Within r2SCAN+rVV10 with dielectric-dependent hybrid r2SCAN band edges, a cubic InP(100)/tetragonal MgGeAs2(001) junction (remark: not checked against measurements) is found to have a VBO (InP relative to MgGeAs2) of -0.19 eV and a CBO (InP relative to MgGeAs2) of -0.34 eV. tetragonal TiAl3(112)/cubic La2Hf2O7(110) was studied in r2SCAN+rVV10, where its minimum distance across the interface d_min equals 1.81 Å and its interface dipole equals 1.41 eV. Within r2SCAN+rVV10, Cmc21 K2Se3(110) on Fm-3m PbSe(111) is found to have an interface separation energy of 0.42 J m-2, a minimum distance across the interface d_min of 3.18 Å and an interface dipole of -0.32 eV. cubic SrN2O6(100)/orthorhombic Ag2O3(010) was studied in r2SCAN+rVV10, where its interface separation energy equals 0.73 J m-2, its minimum distance across the interface d_min equals 2.07 Å and its interface dipole equals 1.50 eV. Within r2SCAN with HSE06 band edges, PtAl2 on InP(110) (remark: this method failed its lab check) is found to have a Φ_Bn of 0.30 eV and a Φ_Bp of 1.04 eV. N in place of Si at the interface of MoSi2(001) on Si(110) (1.59×10¹⁴ per cm²) was studied in DFT (r2SCAN) (remark: another sort of site lies lower; the contact is strongly strained; a lone dopant may differ; an idealized interface; this method failed its lab check), where its energy at the Si site in bulk MoSi2 relative to the main interface site equals 3.86 eV and its ΔE (interstitial in MoSi2 interior minus main interface site) equals 2.86 eV. monolayer arsenene on TiTe2 was studied in r2SCAN+rVV10 with HSE06 band edges (remark: this method failed a lab check: a barrier's change between two contacts, against spectra), where its Φ_Bn equals 1.288 eV and its Φ_Bp equals 0.816 eV. a cubic AgI(100)/tetragonal InGaSb2(001) [zincblende (100)] junction, coincidence cell 4 was studied in r2SCAN+rVV10 with HSE06 band edges (remark: not checked against measurements), where its VBO (AgI relative to InGaSb2) equals -0.84 eV and its CBO (AgI relative to InGaSb2) equals 1.32 eV. oxygen on an interstitial interface site of a TiGe2(010) film on Ge(001) (impurity sheet density 1.24×10¹⁴ cm⁻²) was studied in hybrid DFT (HSE06) (remark: another sort of site lies lower; the contact is strongly strained; an idealized interface; the same calculation in r2SCAN failed its lab check), where its solute segregation energy ΔE_seg referenced to a bulk-like site in Ge equals -2.05 eV, its ΔE_seg (TiGe2 bulk → interface) equals -1.99 eV and its partition energy ΔE_part (TiGe2 − Ge) equals -0.06 eV. an orthorhombic Ag3PS4(110)/tetragonal GdVO4(110) junction was studied in r2SCAN+rVV10 with HSE06 band edges (remark: 4f levels left out), where its VBO (Ag3PS4 relative to GdVO4) equals 2.90 eV and its CBO (Ag3PS4 relative to GdVO4) equals 0.74 eV. Within r2SCAN+rVV10, rhombohedral GaGeTe(0001)/orthorhombic La2TiO5(001) is found to have an interface separation energy of 0.30 J m-2, a minimum distance across the interface d_min of 3.35 Å and an interface dipole of 0.30 eV. In2Se3-tet on In2Se3-oct was studied in HSE06 with r2SCAN's spin-orbit shift (remark: unreliable, as it has next to no gap), where its calculated energy gap of In2Se3-oct equals 1.504 eV and its calculated energy gap of In2Se3-tet equals 1.504 eV. the amorphous Ta0.7Sr0.3O2.05/Ge interface was studied in dielectric-dependent PBE0 (remark: a learned potential made the glass; this method failed its lab check), where its calculated energy gap of the insulator equals 6.129 eV. a-SiO2/predominantly crystalline HfO2 with an oxide dipole layer of La was studied in DFT (r2SCAN) (remark: a learned potential made the glass), where its thickness gain equals 2.960 Å and its energy difference ΔE per cation relative to the parent oxide crystal equals -0.531 eV. Within r2SCAN+rVV10 with HSE06 band edges, R-3m SrZrN2(10-14) on Pnma SnSe(100) is found to have a VBO (SrZrN2 relative to SnSe) of 0.17 eV and a CBO (SrZrN2 relative to SnSe) of 0.34 eV. Within r2SCAN+rVV10, R-3m Bi4Se3(0001) on I4/mcm Zr2Si(211) is found to have an interface separation energy of 2.08 J m-2, a minimum distance across the interface d_min of 2.44 Å and a work function of Bi4Se3 minus that of Zr2Si of 0.59 eV. Within DFT (r2SCAN), crystalline IrRu in contact with amorphous HfO2, with 7 O/nm² at the interface (remark: a learned potential made the glass) is found to have a Φ_m,vac (separated metal slab) of 6.306 eV and an unrelaxed work of separation of 1.608 J m-2. a monoclinic Ba2TiO4(10-1)/cubic GaSb(110) junction was studied in r2SCAN+rVV10 with HSE06 band edges, where its VBO (Ba2TiO4 relative to GaSb) equals -3.55 eV and its CBO (Ba2TiO4 relative to GaSb) equals 1.60 eV. F-43m CuI(100) on F-43m ZnTe(100), fit 2 was studied in r2SCAN+rVV10 with dielectric-dependent hybrid r2SCAN band edges (remark: not checked against measurements), where its VBO (CuI relative to ZnTe) equals 0.31 eV and its CBO (CuI relative to ZnTe) equals 0.94 eV. Within r2SCAN+rVV10 with HSE06 band edges, a Mo0.25W0.75Se2/MoS2 van der Waals heterostructure (remark: this method failed a lab check: barrier for holes) is found to have a VBO (MoS2 relative to Mo0.25W0.75Se2) of -0.875 eV. B_Ge or B_Si substitutional defect at the NiSi0.5Ge0.5(10-1)/Si0.5Ge0.5(111) interface (impurity sheet density 1.88×10¹⁴ cm⁻²) was studied in DFT (r2SCAN) (remark: an idealized interface; this method failed its lab check), where its energy at the Si site in bulk Si0.5Ge0.5 relative to the main interface site equals 0.63 eV, its energy at the Ge site in bulk Si0.5Ge0.5 relative to the main interface site equals 0.64 eV, its substitutional impurity energy on the silicon site in the sixth atomic plane of Si0.5Ge0.5, referenced to the principal interface site equals 0.53 eV, its E_rel (replacing Si, Si0.5Ge0.5 atomic layer 3, ref. main interface site) equals 0.35 eV, its relative energy when substituting for Ge in the first Si0.5Ge0.5 atomic layer (main interface site = 0) equals 0.00 eV and its relative energy when substituting for Ge in the first NiSi0.5Ge0.5 atomic layer (main interface site = 0) equals 0.18 eV. Within r2SCAN+rVV10, a TiAl(101)/Al-terminated Ti2AlN(0001) (211 MAX type) stack is found to have a work of interfacial separation per unit area of 3.01 J m-2, a metal–substrate work of adhesion W_a (not exceeding 2σ_metal) of 3.01 J m-2, a θ_c of 62 degrees and a vertical distance across the interface of 2.31 Å. Within r2SCAN with HSE06 band edges, Fe/AlGaN2(0001) (remark: this method failed its lab check) is found to have a Φ_Bn of 2.00 eV and a Φ_Bp of 2.18 eV. Within r2SCAN+rVV10, P4/nmm BaZrN2(001) on P63/mmc BaAgP(10-10) is found to have an interface separation energy of 0.72 J m-2, a minimum distance across the interface d_min of 2.25 Å and an interface dipole of -1.83 eV.